Calculated properties

We ran HSE06-D3(BJ)//r2SCAN+rVV10 on the reaction O-H* + MoO2Cl2 → O-MoO2Cl* + HCl at a full inhibitor layer of (dimethylamino)trimethylsilane (bound by SiMe3(NMe2) + H* → SiC3H9* + C2H7N; 2.5 per nm²), less one molecule per cell, on α-cristobalite SiO2(101) surface with a single-silanol density of 4.9 nm⁻² (1.63 nm² surface unit cell) (remark: not checked against measurements) and found that its transition-state energy relative to the separated reactants is 0.01 eV, its surface reaction barrier starting from the adsorbed state is 0.85 eV, its ΔE, separated reactants → adsorbed products is -0.34 eV and its E(separated products) − E(separated reactants) is -0.23 eV.